crystal & space group & functional & result & measured \\
\hline
InGaO & No. 194 & r2SCAN & density 5.80 g/cc; energy relative to competing phases 172 meV/atom; cohesive energy 3.70 eV atom⁻¹; D(E$_{F}$) 0.19 per eV per atom & - \\
Sc$_{3}$Co$_{3}$GaGe$_{2}$ & No. 189 & r2SCAN & density 6.22 g/cc; energy relative to competing phases 12 meV/atom; cohesive energy 4.71 eV atom⁻¹; D(E$_{F}$) 0.36 per eV per atom & - \\
SiO$_{2}$(NO$_{2}$)(NO$_{3}$) & No. 166 & r²SCAN+rVV10 & density 2.29 g/cc; energy relative to competing phases 40 meV/atom; cohesive energy 4.46 eV atom⁻¹ & - \\
LiAl$_{4}$BO$_{8}$ & No. 216 & r2SCAN & density 3.67 g/cc; cohesive energy 6.04 eV atom⁻¹ & - \\
Au5Ge3F & P1 & r2SCAN & density 11.66 g/cc; energy relative to competing phases 60 meV/atom; cohesive energy 3.60 eV atom⁻¹; D(E$_{F}$) 0.18 per eV per atom & - \\
IrSbTe$_{4}$ & No. 7 & r²SCAN+rVV10 & density 8.24 g/cc; energy relative to competing phases 101 meV/atom; cohesive energy 3.55 eV atom⁻¹; D(E$_{F}$) 0.21 per eV per atom & - \\
Zr$_{2}$GeO$_{2}$ & No. 2 & r2SCAN & density 6.15 g/cc; energy relative to competing phases 52 meV/atom; cohesive energy 6.73 eV atom⁻¹; D(E$_{F}$) 0.13 per eV per atom & - \\
Ca$_{2}$GaZr$_{2}$N$_{5}$ & No. 156 & r2SCAN & density 5.15 g/cc; energy relative to competing phases 52 meV/atom; cohesive energy 5.73 eV atom⁻¹ & - \\
Na$_{2}$AgCr$_{2}$O$_{8}$ & No. 12 & r²SCAN+U & density 3.76 g/cc; energy relative to competing phases 12 meV/atom & - \\
Pd$_{7}$Se$_{4}$ & No. 18 & r2SCAN & density 9.12 g/cc; energy relative to competing phases -6 meV/atom; cohesive energy 3.83 eV atom⁻¹; D(E$_{F}$) 0.44 per eV per atom & density 9.39 g/cm³ (annealed at 405 C) \\
CuNiO$_{3}$ & No. 65 & r2SCAN & density 6.08 g/cc; cohesive energy 4.24 eV atom⁻¹; D(E$_{F}$) 0.293 per eV per atom & - \\
PdCrSe$_{3}$ & No. 2 & r²SCAN+rVV10 & density 6.59 g/cc; energy relative to competing phases 32 meV/atom; cohesive energy 3.82 eV atom⁻¹; D(E$_{F}$) 0.37 per eV per atom & - \\